Task: estimate the GGA-PBEsol result for AlSc2Hf (P4/mmm).
Answer: lowest ω_opt(Γ) (< 0 if imaginary) 133.9 1/cm, phonon contribution to the basal-plane electrical resistivity at 300 K 34.72 uOhm cm, c-axis ρ_e-ph at 300 K 54.59 uOhm cm, electron-phonon interaction constant lambda 0.430 and electronic MFP λ_e (T = 300 K) 3.687 nm

Task: estimate the GAM result for Co2AlSi3 (Pn-3m).
Answer: aggregate compressional wave velocity V_P 7.562 km/s, polycrystalline shear wave velocity 3.755 km/s and Debye temperature (elastic) 537.5 K

Q: What does GGA-PBEsol give for Mo3Cr (Pm-3n)?
A: The Poisson's ratio (Voigt–Reuss–Hill average) is 0.317, the aggregate compressional wave velocity V_P is 6.643 km/s, the polycrystalline shear wave velocity is 3.440 km/s and the Debye temperature (elastic) is 469.8 K.

Task: estimate the GGA-PBEsol result for Rb2TeO3 (rubidium tellurite) (P321) (+1.5% biaxial strain in the (0001) plane, other dimensions held).
Answer: lowest ω_opt(Γ) (< 0 if imaginary) 53.91 1/cm

Task: estimate the GGA-PBEsol result for Ag2GeTe3 (Cmc21).
Answer: Debye temperature (elastic) 165.1 K

Q: What does GGA-PBEsol give for BaYZn2Ge2 (P-3m1)?
A: The bulk elastic modulus is 63 GPa.

Task: estimate the GGA-PBEsol result for Ga7PAs4Sb2 (R3m).
Answer: lowest ω_opt(Γ) (< 0 if imaginary) 29.77 1/cm, Tr(κ_L)/3 at 300 K 16.80 W/(m K), κ_L (⊥ c, 300 K) 19.10 W/(m K), c-axis phonon thermal conductivity κ_ph at T = 300 K 12.21 W/(m K) and orientation-averaged phonon thermal conductivity at 300 K for isotopically pure material 17.11 W/(m K)

Q: What does GGA-PBEsol give for LuCuO2 (P63/mmc)?
A: The CBM effective mass is 0.65 mₑ.